According to DFT-HSE06, the N-decorated V_O near the interface between HfO2 and GaN(0001) (0.8 Å into the amorphous HfO2 from interface 1, the Ga face, (0001), of GaN against HfO2) (remark: one site in one model; includes a wider rearrangement of the stack; a lower structure may be missing; not checked against measurements) has an energy gain on capture of a free N atom (positive if bound) without change of the charge state +2 of 3.23 eV, an E_b vs. free N atom (E_F = E_V of GaN, positive when bound) of 3.90 eV and an energy released on binding a free N atom with the Fermi level in the middle of the GaN band gap of 4.69 eV.
At the DFT-r2SCAN level, V_O with added N near the a-HfO2/a-SiO2 interface (model 2) (1.0 Å into the amorphous HfO2 from interface 1) (remark: one site in one model; a lower structure may be missing; includes a wider rearrangement of the stack; an unsure charge correction; not checked against measurements) shows a binding energy of N relative to a free N atom (positive if bound), Fermi level at the VBM of amorphous HfO2 of 4.83 eV.
At the DFT-HSE06 level, an As vacancy with added N near the Al2O3/As-terminated GaAs(001) interface (0.7 Å into the GaAs from interface 1, the upper As-terminated (001) face of GaAs against Al2O3) (remark: one site in one model; includes a wider rearrangement of the stack; the defect moves or rebonds away from this site; not checked against measurements) shows an energy released on binding a free N atom with the Fermi level in the middle of the GaAs band gap of 6.53 eV and an energy gain on capture of a neutral N atom from vacuum (Fermi level at the GaAs conduction-band minimum, positive if exothermic) of 5.90 eV.
At the DFT-HSE06 level, a regular Si-Si bond with added N near the interface of SiO2 on Si(001) (model 2) (1.9 Å into the Si from interface 1) (remark: one site in one model; not checked against measurements) shows an energy gain on capture of a free N atom (positive if bound) without change of the charge state 0 of 5.72 eV.